crystal, space group, theory, calculated E_g [eV]
Pb2CrVO6, P2_1/m, r2SCAN+U, 2.1